compound, space group, case, theory, band gap by HSE06 with 17% exact exchange [eV]
SrNi4O8, R-3m, share: 17, HSE06 with 17% exact exchange, 1.04